## reaction cyclo[C(C)CCC(CC)CHCH]* → cyclo[C(C)CCC(C)CHCH]* + C* on Ru(10-15)
harmonic transition-state theory on optB88-vdW//rev-vdW-DF2 results
remark: the same calculation in rev-vdW-DF2 missed its lab check on barriers
base-10 logarithm of the forward reaction rate constant in s⁻¹ at 200 °C: -4.7
base-10 logarithm of the forward reaction rate constant in s⁻¹ at 300 °C: -1.6
base-10 logarithm of the forward reaction rate constant in s⁻¹ at 400 °C: 0.6
log10(k_rev/s⁻¹) at 300 °C, per site at unit coverages: 0.4